First-principles data

Within r2SCAN, CeFeH5 (Immm) is found to have a minimum Fe–H interatomic distance of 1.58 angstrom and a minimum Ce–H interatomic distance of 2.39 angstrom.

Within r2SCAN, orthorhombic ZnIr6Hf5 (Immm, No. 71) is found to have a minimum Hf–Ir interatomic distance of 2.73 angstrom and a minimum Ir–Zn interatomic distance of 2.83 angstrom.

CaIrBr6 (C2/m) was studied in r²SCAN+rVV10, where its minimum Ir–Br interatomic distance equals 2.45 angstrom and its minimum Ca–Br interatomic distance equals 2.86 angstrom.

trigonal IrLaBr (P-3m1, No. 164) was studied in r²SCAN+rVV10, where its nearest-neighbour Ir–Ir distance equals 2.51 angstrom, its minimum La–Br interatomic distance equals 3.13 angstrom and its minimum La–Ir interatomic distance equals 3.13 angstrom.